DFT results

r2SCAN-L predicts that cubic C1 Mg1 Y3 in Pm-3m, cubic (+2% [110] uniaxial strain) has a density of states within about 0.2 eV of the Fermi energy of 1.259 states/eV per atom, a strain energy E_s of 2.638 meV/atom and a uniaxial stress σ (positive in tension) of 1.978 GPa.
r²SCAN gives trigonal As1 B4 N3 in P3m1, trigonal ((0001) in-plane biaxial strain of +1.2%) a room-temperature resistivity of 59 μΩ·cm.
r²SCAN predicts that rhombohedral Cd1 Se5 Zn4 in R3m, rhombohedral ((0001) in-plane biaxial strain of -0.75%) has a lowest optical phonon frequency at Γ (imaginary shown as negative) of 30.37 1/cm.
HSE06 gives orthorhombic B1 C1 Mo2 in Amm2, orthorhombic an atomic volume of 10 Å³ per atom.
r²SCAN predicts that trigonal Mn2 O6 Zr1 in P-31m, trigonal (under 2.5 GPa) (remark: not the ground state) has a magnetic moment per atom of 0.7 μB per atom.
PBEsol gives tetragonal Nb1 Pt1 Rh2 in P4/mmm, tetragonal a bulk modulus B_0 of 285 GPa.
HSE06 predicts that LaAgOSe in P4/nmm (+2% uniaxial strain along [001], other dimensions held) (remark: without LO-TO splitting) has an ω_max(Γ) of 440 1/cm.
HSE06 predicts that monoclinic Rb2 Sn1 Te4 Zn2 in C2/m, monoclinic has a calculated electronic band gap of 1.0 eV.
PBEsol predicts that hexagonal Ge2 Hf6 Ni1 in P-62m, hexagonal has an atomic volume of 18 Å³ per atom.
optB88-vdW gives monoclinic Hf2 S2 Se4 Zr1 in Cm, monoclinic (remark: doubtful: it includes the strain energy of another functional's geometry) a Hf2ZrS6–Hf2ZrSe6 mixing energy (Cm endmembers as reference) of 6.105 meV/atom.
SevenNet-l3i5 (machine-learned potential) gives rhombohedral Al2 As1 In3 Sb4 in R3m, rhombohedral (under 1.5 GPa) a lowest optical phonon frequency at Γ (imaginary shown as negative) of 20.48 1/cm.
AM05 predicts that tetragonal Hg1 Mg1 Se4 Zn2 in P-4m2, tetragonal has an effective mass of electrons of 0.08 mₑ.
DD-r2SCANH predicts that monoclinic Cd1 Hg1 S4 Zn2 in Cm, monoclinic (under 4 GPa) has a calculated direct band gap of 2.537 eV.
HSE06+D3(BJ) gives monoclinic CuC4N2H4Cl2 in C2/m, monoclinic a lowest optical phonon frequency at Γ (imaginary shown as negative) of 91.91 1/cm.
rev-vdW-DF2 predicts that rhombohedral Cl2 Mg2 S1 in R-3m, rhombohedral has a Voigt–Reuss–Hill shear modulus of 18.40 GPa, an E_VRH of 45.99 GPa, a c11 of 95.86 GPa, a c12 of 23.89 GPa and a c13 of 10.14 GPa.
HISS predicts that LiSr2LaSe4 in P2/m (remark: without LO-TO splitting) has an ω_max(Γ) of 209 1/cm.
PBEsol predicts that tetragonal Be4 Cd1 Te5 in I-4m2, tetragonal (+1.6% [001] uniaxial strain) has a calculated direct band gap of 1.705 eV.
r²SCAN predicts that InGa2BN4 in Pm (remark: without LO-TO splitting) has an ω_max(Γ) of 920 1/cm.
rVV10 gives rhombohedral Ge1 S4 Sb1 Sc1 in R3m, rhombohedral an atomic volume of 23 Å³ per atom.
PBEsol gives MgHgS2 in P-4m2 (remark: doubtful; without LO-TO splitting) an ω_max(Γ) of 350 1/cm.
r2SCAN+D3(BJ) gives Na2ZnOTe in P4/mmm (remark: doubtful: it includes the strain energy of another functional's geometry) a heat of formation of -1.2 eV per atom.
HSE06 gives rhombohedral Ag1 Mg1 Sr2 in R3m, rhombohedral a lowest optical phonon frequency at Γ (imaginary shown as negative) of 68.38 1/cm.
MS0 gives tetragonal O8 Si2 Ta1 Y1 in I-4m2, tetragonal a calculated electronic band gap of 3.8 eV.
PBEsol gives rhombohedral Cs4 P2 Zn1 in R-3m, rhombohedral a lowest optical phonon frequency at Γ (imaginary shown as negative) of 32.74 1/cm.
revPBE0 gives orthorhombic Be1 Cd3 Se2 Te2 in Cmm2, orthorhombic a calculated direct band gap of 2.476 eV.
evGW0@r2SCAN predicts that tetragonal Al1 Br1 O4 Sb2 in P4/mmm, tetragonal has a calculated electronic band gap of 2.6 eV.
rVV10 predicts that trigonal Pt2 S2 Te4 Zr1 in P3m1, trigonal ((0001) in-plane biaxial strain of +0.75%) has an atomic volume of 25 Å³ per atom.
PBEsol gives TiNb2RuN2 in Imm2 (on the lattice of TiMo2RuN2) a room-temperature resistivity of 50 μΩ·cm.
PBEsol predicts that monoclinic Cd2 Se3 Sn2 Te1 in Pm, monoclinic has a heat of formation of -0.3 eV per atom.
B1WC predicts that tetragonal Al2 Ba1 Te4 in I422, tetragonal has a calculated electronic band gap of 2.4 eV.
rVV10 predicts that WMo2STe3Se2 in Cm (-3% biaxial strain in the (001) plane) has a calculated direct band gap of 1.143 eV.
PBEsol gives B2 TiCo in Pm-3m, cubic (remark: without LO-TO splitting) an ω_max(Γ) of 235 1/cm.